Calculated properties

* wurtzite GaN (space group P63mc), +1.5% uniaxial strain along [11-20]: PET-OMat-S (machine-learned potential) lowest optical-branch frequency at the BZ center (negative for an imaginary mode) 146.0 cm⁻¹
* cubic BaTiO3 (space group Pm-3m), +2% biaxial strain in the (001) plane, other dimensions held: rigid-ion Morse (force field) lowest optical-branch frequency at the BZ center (negative for an imaginary mode) 179.5 cm⁻¹
* LiRuN (space group P6<sub>3</sub>mc), +1.6% biaxial strain in the (0001) plane: DFT (PBE) lowest optical-branch frequency at the BZ center (negative for an imaginary mode) 50.94 cm⁻¹
* Ba<sub>2</sub>OTe (space group P3m1), at 4.5 GPa: DFT (PBE) lowest optical-branch frequency at the BZ center (negative for an imaginary mode) -27.53 cm⁻¹
* Mg<sub>4</sub>ZrSnO<sub>8</sub> (space group F-43m): MACE-MPA-0 (machine-learned potential) lowest optical-branch frequency at the BZ center (negative for an imaginary mode) 134.3 cm⁻¹
* PbSn<sub>4</sub>Se<sub>5</sub> (space group I4/mmm): SevenNet-l3i5 (machine-learned potential) lowest optical-branch frequency at the BZ center (negative for an imaginary mode) -48.23 cm⁻¹
* SnSiSe<sub>4</sub> (space group Fmm2): MACE-MPA-0 (machine-learned potential) lowest optical-branch frequency at the BZ center (negative for an imaginary mode) 27.36 cm⁻¹
* lonsdaleite Si, +2.4% uniaxial strain along [1-100]: DFT (PBE) lowest optical-branch frequency at the BZ center (negative for an imaginary mode) 100.6 cm⁻¹
* Ti3Nb3Al2C4 (space group P-3m1): SevenNet-l3i5 (machine-learned potential) lowest optical-branch frequency at the BZ center (negative for an imaginary mode) 48.24 cm⁻¹
* SiGe (space group P-3m1): Tersoff (force field) lowest optical-branch frequency at the BZ center (negative for an imaginary mode) 142.7 cm⁻¹
* Co<sub>6</sub>PtNi (space group P-6m2): EAM (force field) lowest optical-branch frequency at the BZ center (negative for an imaginary mode) 102.2 cm⁻¹
* VMoN<sub>2</sub> (space group R-3m): DFT (PBEsol) lowest optical-branch frequency at the BZ center (negative for an imaginary mode) 112.3 cm⁻¹
* tetragonal GeO<sub>2</sub>, +1.12% shear strain between [110] and [001]: PET-OMat-S (machine-learned potential) lowest optical-branch frequency at the BZ center (negative for an imaginary mode) 103.7 cm⁻¹
* AgSbF4 (space group Cmmm): PET-MAD-S 1.6 (machine-learned potential) lowest optical-branch frequency at the BZ center (negative for an imaginary mode) -235.6 cm⁻¹
* Cs2Sn2Cl3Br3 (space group P-4m2): PET-OMAD-S (machine-learned potential) lowest optical-branch frequency at the BZ center (negative for an imaginary mode) -54.88 cm⁻¹
* BaHF (space group F-43m), on the lattice of SrHF: DFT (PBEsol) lowest optical-branch frequency at the BZ center (negative for an imaginary mode) 293.6 cm⁻¹, mean high-frequency relative permittivity 3.251, long-wavelength index of refraction (isotropic average) 1.803, birefringence Δn (n<sub>e</sub> − n<sub>o</sub>) 0.000
* zinc-blende AlP (space group F-43m), -1.2% biaxial strain in the (110) plane: GFN1-xTB (tight binding) lowest optical-branch frequency at the BZ center (negative for an imaginary mode) 373.9 cm⁻¹
* ScBa<sub>2</sub>BiO<sub>6</sub> (space group P4/mmm): SevenNet-0 (machine-learned potential) lowest optical-branch frequency at the BZ center (negative for an imaginary mode) 69.79 cm⁻¹
* LaRhSi<sub>3</sub> (space group I4mm), +2.4% shear strain between [100] and [001]: DFT (r2SCAN) lowest optical-branch frequency at the BZ center (negative for an imaginary mode) 127.5 cm⁻¹
* PbSi3C2Ge2 (space group Cm): PET-OMAD-S (machine-learned potential) lowest optical-branch frequency at the BZ center (negative for an imaginary mode) -53.23 cm⁻¹
* Al<sub>2</sub>GaAs<sub>3</sub> (space group I-4m2), +3% biaxial strain in the (110) plane: PBEsol+D3 lowest optical-branch frequency at the BZ center (negative for an imaginary mode) 77.27 cm⁻¹
* hcp Zn, +0.75% biaxial strain in the (11-20) plane: SevenNet-l3i5 (machine-learned potential) lowest optical-branch frequency at the BZ center (negative for an imaginary mode) 52.55 cm⁻¹
* SnSSe (space group P2/m): MACE-MPA-0+D3(BJ) (machine-learned potential) lowest optical-branch frequency at the BZ center (negative for an imaginary mode) 63.98 cm⁻¹
* TiHfGe<sub>2</sub>Si<sub>2</sub> (space group C2): PET-OMat-S (machine-learned potential) lowest optical-branch frequency at the BZ center (negative for an imaginary mode) 114.8 cm⁻¹
* Ni5Au7AgIn3 (space group Amm2): MACE-MPA-0 (machine-learned potential) lowest optical-branch frequency at the BZ center (negative for an imaginary mode) 26.73 cm⁻¹
* Na3Cl2Br (space group I4/mmm), +3% biaxial strain in the (110) plane: PW91 lowest optical-branch frequency at the BZ center (negative for an imaginary mode) 56.80 cm⁻¹
* Au4Pb2P3Sb (space group Cm): PET-MAD-S 1.6 (machine-learned potential) lowest optical-branch frequency at the BZ center (negative for an imaginary mode) 17.81 cm⁻¹
* InGa<sub>2</sub>N<sub>3</sub> (space group I-4m2): CHGNet 0.3.0 (machine-learned potential) lowest optical-branch frequency at the BZ center (negative for an imaginary mode) 100.8 cm⁻¹
* MoW<sub>2</sub>S<sub>9</sub> (space group Cmmm): PET-MAD-S 1.6 (machine-learned potential) lowest optical-branch frequency at the BZ center (negative for an imaginary mode) -118.4 cm⁻¹
* WTiO4 (space group Imm2): DFT (PBEsol) lowest optical-branch frequency at the BZ center (negative for an imaginary mode) 121.2 cm⁻¹
* YAuTi2O6 (space group Pmn21): SevenNet-0 (machine-learned potential) lowest optical-branch frequency at the BZ center (negative for an imaginary mode) -125.8 cm⁻¹
* InAlAsBi (space group Pmm2): DFT (PBEsol) lowest optical-branch frequency at the BZ center (negative for an imaginary mode) 33.28 cm⁻¹